Computed values

Formula; Symmetry; Case; Theory; Remark; Result
ScTiSi; P4/nmm; -; vdW-DF3-opt2; -; average DOS within approximately ±0.4 eV of the Fermi level 0.922 states/eV per atom
CoIrNi4Cu2; I4/mmm; -; LDA; -; "average DOS within approximately ±0.4 eV of the Fermi level 1.230 states/eV per atom; spin polarisation near the Fermi level -20.28 %; maximum local spin moment 1.490 μ_B"
MnIr3; P4/mmm; +2.25% biaxial strain in the (110) plane; LDA; not the ground state; "average DOS within approximately ±0.4 eV of the Fermi level 1.081 states/eV per atom; maximum local spin moment 2.149 μ_B"
La2Y2O; P4/mmm; -; LDA (VWN); -; average DOS within approximately ±0.4 eV of the Fermi level 1.044 states/eV per atom